binary-encounter-Bethe (BEB) theory on G0W0 levels//ωB97X-D3(BJ) run on gaseous Fe(PF3), name: (trifluorophosphine)iron (remark: not checked against measurements; a ground state's spin is unsure) finished: k_ion (Maxwellian electrons, kBT = 2 eV) = 1.1e-15 m³/s, k_ion (Maxwellian electrons, kBT = 3 eV) = 4.8e-15 m³/s, k_ion (Maxwellian electrons, kBT = 5 eV) = 2e-14 m³/s, k_ion (Maxwellian electrons, kBT = 10 eV) = 7.8e-14 m³/s
binary-encounter-Bethe (BEB) theory on G0W0 levels//ωB97X-D3(BJ) run on gaseous Sn(OH)(dmap), name: (1-dimethylamino-2-propoxo)(hydroxo)tin (remark: not checked against measurements) finished: k_ion (Maxwellian electrons, kBT = 2 eV) = 7.9e-16 m³/s, k_ion (Maxwellian electrons, kBT = 3 eV) = 5.7e-15 m³/s, k_ion (Maxwellian electrons, kBT = 5 eV) = 3.5e-14 m³/s, k_ion (Maxwellian electrons, kBT = 10 eV) = 1.7e-13 m³/s
binary-encounter-Bethe (BEB) theory on G0W0 levels//ωB97X-D3(BJ) run on gaseous As(OEt), name: ethoxoarsenic (remark: not checked against measurements) finished: k_ion (Maxwellian electrons, kBT = 2 eV) = 4.9e-16 m³/s, k_ion (Maxwellian electrons, kBT = 3 eV) = 3.2e-15 m³/s, k_ion (Maxwellian electrons, kBT = 5 eV) = 1.8e-14 m³/s, k_ion (Maxwellian electrons, kBT = 10 eV) = 8.6e-14 m³/s
binary-encounter-Bethe (BEB) theory on G0W0 levels//ωB97X-D3(BJ) run on gaseous GaPhCl2, name: dichloro(phenyl)gallium (remark: not checked against measurements) finished: k_ion (Maxwellian electrons, kBT = 2 eV) = 5.6e-16 m³/s, k_ion (Maxwellian electrons, kBT = 3 eV) = 4.8e-15 m³/s, k_ion (Maxwellian electrons, kBT = 5 eV) = 3.1e-14 m³/s, k_ion (Maxwellian electrons, kBT = 10 eV) = 1.6e-13 m³/s
binary-encounter-Bethe (BEB) theory on G0W0 levels//ωB97X-D3(BJ) run on gaseous In(SH)2, name: bis(sulfanyl)indium (remark: not checked against measurements) finished: k_ion (Maxwellian electrons, kBT = 2 eV) = 7.5e-16 m³/s, k_ion (Maxwellian electrons, kBT = 3 eV) = 4.9e-15 m³/s, k_ion (Maxwellian electrons, kBT = 5 eV) = 2.6e-14 m³/s, k_ion (Maxwellian electrons, kBT = 10 eV) = 1.1e-13 m³/s
binary-encounter-Bethe (BEB) theory on G0W0 levels//ωB97X-D3(BJ) run on gaseous La(NCO)3, name: tris(isocyanato)lanthanum (remark: not checked against measurements) finished: k_ion (Maxwellian electrons, kBT = 2 eV) = 3.3e-16 m³/s, k_ion (Maxwellian electrons, kBT = 3 eV) = 3e-15 m³/s, k_ion (Maxwellian electrons, kBT = 5 eV) = 2.1e-14 m³/s, k_ion (Maxwellian electrons, kBT = 10 eV) = 1.2e-13 m³/s
binary-encounter-Bethe (BEB) theory on G0W0 levels//ωB97X-D3(BJ) run on gaseous RuH3, name: ruthenium trihydride (remark: not checked against measurements) finished: k_ion (Maxwellian electrons, kBT = 2 eV) = 4.1e-16 m³/s, k_ion (Maxwellian electrons, kBT = 3 eV) = 2.9e-15 m³/s, k_ion (Maxwellian electrons, kBT = 5 eV) = 1.6e-14 m³/s, k_ion (Maxwellian electrons, kBT = 10 eV) = 7e-14 m³/s
binary-encounter-Bethe (BEB) theory on G0W0 levels//ωB97X-D3(BJ) run on gaseous CoCl(CO), name: carbonylchlorocobalt (remark: not checked against measurements) finished: k_ion (Maxwellian electrons, kBT = 2 eV) = 2.7e-16 m³/s, k_ion (Maxwellian electrons, kBT = 3 eV) = 2.1e-15 m³/s, k_ion (Maxwellian electrons, kBT = 5 eV) = 1.3e-14 m³/s, k_ion (Maxwellian electrons, kBT = 10 eV) = 6.4e-14 m³/s
binary-encounter-Bethe (BEB) theory on G0W0 levels//ωB97X-D3(BJ) run on gaseous SnEt4, name: tetraethyltin (remark: not checked against measurements) finished: k_ion (Maxwellian electrons, kBT = 2 eV) = 8.2e-16 m³/s, k_ion (Maxwellian electrons, kBT = 3 eV) = 6.5e-15 m³/s, k_ion (Maxwellian electrons, kBT = 5 eV) = 4.2e-14 m³/s, k_ion (Maxwellian electrons, kBT = 10 eV) = 2.1e-13 m³/s
binary-encounter-Bethe (BEB) theory on G0W0 levels//ωB97X-D3(BJ) run on gaseous AsH2(OtBu), name: (tert-butoxy)arsine (remark: not checked against measurements) finished: k_ion (Maxwellian electrons, kBT = 2 eV) = 3.7e-16 m³/s, k_ion (Maxwellian electrons, kBT = 3 eV) = 3.3e-15 m³/s, k_ion (Maxwellian electrons, kBT = 5 eV) = 2.3e-14 m³/s, k_ion (Maxwellian electrons, kBT = 10 eV) = 1.2e-13 m³/s
binary-encounter-Bethe (BEB) theory on G0W0 levels//ωB97X-D3(BJ) run on gaseous GeCl3(O2CH), name: trichloro(formato)germane (remark: not checked against measurements) finished: k_ion (Maxwellian electrons, kBT = 2 eV) = 2e-16 m³/s, k_ion (Maxwellian electrons, kBT = 3 eV) = 2.2e-15 m³/s, k_ion (Maxwellian electrons, kBT = 5 eV) = 1.8e-14 m³/s, k_ion (Maxwellian electrons, kBT = 10 eV) = 1.1e-13 m³/s
binary-encounter-Bethe (BEB) theory on G0W0 levels//ωB97X-D3(BJ) run on gaseous CoH, name: cobalt monohydride (remark: not checked against measurements) finished: k_ion (Maxwellian electrons, kBT = 2 eV) = 3.4e-16 m³/s, k_ion (Maxwellian electrons, kBT = 3 eV) = 2e-15 m³/s, k_ion (Maxwellian electrons, kBT = 5 eV) = 9.6e-15 m³/s, k_ion (Maxwellian electrons, kBT = 10 eV) = 3.9e-14 m³/s